First-principles data

Within r²SCAN, Te on As's site next to a vacancy of As in zinc-blende AlAs [F-43m] (charge 0) (remark: such values missed their lab check; one k-point can split like atoms by about 0.3 eV) is found to have an initial-state As 3d binding-energy shift from the perfect crystal (mean over 2 atoms 3.5 Å from the defect's centre) of -0.03 eV, an initial-state As 3d binding-energy shift from the perfect crystal (mean over 2 atoms 3.6 Å from the defect's centre) of -0.04 eV, an initial-state As 3d binding-energy shift from the perfect crystal (mean over 2 atoms 4.2 Å from the defect's centre) of 0.08 eV, an initial-state As 3d binding-energy shift from the perfect crystal (one atom 5.2 Å from the defect's centre) of -0.11 eV, an initial-state As 3d binding-energy shift from the perfect crystal (mean over 2 atoms 5.3 Å from the defect's centre) of -0.15 eV and an initial-state As 3d binding-energy shift from the perfect crystal (one atom 5.6 Å from the defect's centre) of 0.07 eV.
Within r²SCAN, the W_Ru-N_i pair in Ru [P6<sub>3</sub>/mmc] (96-site supercell, pair separation 4.56 Å, 1 common host neighbor, N coordinated by 6 Ru) is found to have a shortest N-Ru distance of 1.98 Å.
Randomly placed Zr atoms on Ta sites in Ta [Im-3m] (12.0 per 100 lattice sites) was studied in r2SCAN on PBEsol geometries, where its density of states at the Fermi level equals 1.3 states/(eV atom).
An O atom (bonded to 2 In and 1 Ga; 2.86 Å from the defect) at an O vacancy (charge +2; the missing O was bonded to 3 In and 1 Ga; nearest metals Ga at 2.2 Å, In at 2.3 Å, In at 2.8 Å and Ga at 3.9 Å) in amorphous In-Ga-Zn oxide (In:Ga:Zn = 10:1:1) was studied in r²SCAN (remark: such values missed their lab check; a learned potential made the glass; includes a lasting rearrangement of the glass), where its quadrupole coupling C_Q of ¹⁷O equals 3.10 MHz and its field-gradient asymmetry η equals 0.40.
The band of the N-N stretch of NH2 bonded to N (one mode per cell) at the reacting site after the step N-MoF5* + N2H4 → N-MoF4(NHNH2)* + HF (earlier: MoF6 binds at N-H and loses F as HF; one surface proton had also moved) on β-Si<sub>3</sub>N<sub>4</sub>(0001) with NH<sub>2</sub> and NH coverages of 6.0 and 6.0 nm⁻² (simulation cell of 1.5 nm²) was studied in rev-vdW-DF2 (remark: the product may have lower forms), where its mean length of the stretching bonds equals 1.382 Å.
Within HSE06 ΔSCF on r2SCAN geometries, the Al-Al pair (Al<sub>La</sub>–Al<sub>La</sub>) in hexagonal La<sub>2</sub>O<sub>3</sub> (charge 0, atom: O with 5 La at 2.44 to 2.86 Å, 3.6 Å from the defect) (remark: such values missed their lab check) is found to have a core-level O 1s binding-energy shift (relative to the same site in the perfect crystal) of -0.25 eV and a core-level O 1s binding-energy shift (relative to the mean over O's sites in the perfect crystal) of -0.51 eV.
wurtzite-type AlN with gallium substituted on 12.5% and lutetium on 12.5% of the cation sites (no applied stress, one quasirandom Al<sub>36</sub>Ga<sub>6</sub>Lu<sub>6</sub>N<sub>48</sub> supercell, single-domain homogeneous reversal by way of the h-BN-type structure) was studied in DFT-LDA (remark: not checked against measurements), where its switching barrier equals 193.1 meV per formula unit, its energy of the reversed state relative to the start, with the dopants left in place equals -1.2 meV per formula unit and its spontaneous polarization (half the charge switched along c) equals 127.8 μC/cm².
The reaction HCl(g) → HCl(surface, split or whole) on HCl-covered Cu<sub>2</sub>O(111) (9.7 HCl/nm², initially bare) (cell area 1.24 nm²) was studied in RPBE//r2SCAN+rVV10 (remark: not checked against measurements; a rebuilt layer, which a real surface needn't reach), where its mean reaction energy (from zero up to this coverage) equals -0.92 eV and its mean reaction energy (from 7.3 per nm² up to this coverage) equals -0.76 eV.